Calculated properties

Na₂MgC₂O₆ (R3̄), Pb substitutional on Na, 1 in 8
functional: vdW-DF-C09
cell spin magnetic moment: 1 Bohr magnetons
largest atomic spin magnetic moment: 0.350 Bohr magnetons

SiC (I4/mmm), neutral antisite Si on the C sublattice, under +2% of biaxial strain in the (001) plane, 32-atom cell, Si-rich
functional: SevenNet-l3i5 (machine-learned potential)
formation energy: 3.67 eV

rutile VO₂ (100) surface, 9.1 Å film
functional: DFT-PBEsol
electronic DOS in a window of about ±0.2 eV centered on the Fermi energy: 0.415 states/eV per atom
spin polarization near EF: 90.55 %
largest atomic spin magnetic moment: 1.315 Bohr magnetons

Ni₂GeSi (010) surface (Pmc2₁), 5.6 Å film
functional: DFT-r2SCAN
remark: doubtful: it includes the strain energy of another functional's geometry
γ_surf: 2.13 J m⁻²

Li₂FeCl₄ (Cmmm), neutral missing Li atom, 28-atom cell
functional: DFT-PBEsol
remark: doubtful
electronic DOS in a window of about ±0.4 eV centered on the Fermi energy: 0.349 states/eV per atom
spin polarization near EF: -99.54 %

HCdOCl (P6₃mc), N substitutional on O, 1 in 8
functional: DFT-r2SCAN
cell spin magnetic moment: 1 Bohr magnetons

NiPb3P4 (I-42m), (100) surface, 11.9 Å film
functional: DFT-PBE
electronic DOS in a window of about ±0.2 eV centered on the Fermi energy: 0.393 states/eV per atom

CuAl₃ (111) surface (Pm3̄m), 6.7 Å film
functional: WC
remark: doubtful
electronic DOS in a window of about ±0.2 eV centered on the Fermi energy: 0.403 states/eV per atom

6R-CaGe₂ (R3̄m)
functional: SevenNet-0 (machine-learned potential)
ΔHf: -0.49 eV/atom

GeSb₂Se₄ (R3m)
functional: LDA+SOC
remark: doubtful: it includes the strain energy of another functional's geometry
ΔHf: -0.22 eV/atom

BaAg₂S₂ (112̄0) surface (P3̄m1), 6.5 Å film
functional: DFT-PBEsol
γ_surf: 0.48 J m⁻²

W₂MoS₄Se₂ (Cm), two-dimensional crystal, 2 layers
functional: HSE06@PBE
computed energy band gap: 1.86 eV

Cu₂AlInF₈ (Immm)
functional: DFT-r2SCAN
remark: doubtful: it includes the strain energy of another functional's geometry
ΔHf: -2.47 eV/atom

Zn₂Cd₃S₄Te (I4̄m2)
functional: DFT-PBEsol
lattice parameter a: 4.068 angstrom
lattice parameter c: 28.97 angstrom

CdSiAs₂, (112̄0)-oriented film, about 8 Å thick (on the ordered crystal's own axes), with Bi for the outermost As
functional: DFT-PBE
average nearest-neighbor distance ⟨dNN⟩: 2.460 angstrom
vertical distance between the top and bottom atoms: 8.313 angstrom
nearest-neighbour separation between a substitutional atom and the host film: 2.586 angstrom

Hf4C3N (Pm-3m), neutral Hf vacancy (next to 4 C and 2 N), 32-atom cell
functional: DFT-PBE
electronic DOS in a window of about ±0.4 eV centered on the Fermi energy: 0.183 states/eV per atom

SiP, As substitutional on P (site 2 of 3) in a sheet, 1 in 18
functional: DFT-PBE
energy of substitution: 0.18 eV

ScZnInO4 (R3m), (11-20) surface, 8.6 Å film
functional: DFT-PBE
E_vac − E_VBM: 5.38 eV

Sr₂HfSnO₆ (I4/m)
functional: MACE-MPA-0+D3(BJ) (machine-learned potential)
remark: without LO-TO splitting
maximum zone-center phonon frequency (no LO-TO splitting): 765 cm^-1

Al₃B₅N₈ (Cm), neutral antisite B on the Al sublattice (site 2 of 3), 32-atom cell
functional: DFT-r2SCAN
computed widest DOS gap near the Fermi level EF: 3.452 eV
computed energy separation between the highest filled and lowest empty states: 3.452 eV

Sn₂GeSSe₅ (Cm), two-dimensional crystal, 1 layer
functional: PET-OMat-S+D3(BJ) (machine-learned potential)
cleavage energy Ecl: 0.35 J m⁻²

Si₇C, two-dimensional crystal
functional: GFN1-xTB (tight binding)
average in-plane Young's modulus Y2D: 58.14 N/m

HfSiO₄ (Cmmm), neutral missing Si atom, 24-atom cell, from the pure elements
functional: MACE-MPA-0 (machine-learned potential)
formation energy: 11.93 eV

hcp Lu (0001) surface, 10.9 Å film
functional: DFT-PBE
γ_surf: 1.15 J m⁻²

Ge₅S₂Te₃ (010) surface (Cm), 8.0 Å film
functional: PET-OMAD-S (machine-learned potential)
γ_surf: 0.29 J m⁻²

BiSeCl (Pnma)
functional: MACE-MPA-0+D3(BJ) (machine-learned potential)
ΔHf: -0.81 eV/atom

Sn₂SiGeC₄ (P4̄m2), neutral antisite Sn on the Si sublattice, 32-atom cell, from the pure elements
functional: DFT-r2SCAN
remark: doubtful: it includes the strain energy of another functional's geometry
formation energy: 2.02 eV

TiCrH (Amm2), (110) surface, 6.2 Å film
functional: DFT-PBEsol
remark: doubtful
γ_surf: 2.57 J m⁻²

TiWGe (101̄0) surface (P6̄2m), 12.1 Å film
functional: DFT-r2SCAN
computed energy band gap: 0.00 eV

Li2Sr2CTe (Pmn21), neutral Te interstitial, 24-atom cell
functional: HSE06@PBE
computed widest DOS gap near the Fermi level EF: 1.044 eV
computed energy separation between the highest filled and lowest empty states: 1.044 eV

In₂GaAl₃As₆ (100) surface (C2/m), 6.8 Å film
functional: DFT (LDA)
average nearest-neighbor distance ⟨dNN⟩: 2.538 angstrom
film thickness (nucleus to nucleus): 4.989 angstrom
closest atom–atom distance: 2.443 angstrom

CdZn₂S₃ (100) surface (I4̄m2), 3.9 Å film
functional: RPBE
remark: doubtful: it includes the strain energy of another functional's geometry
γ_surf: 0.29 J m⁻²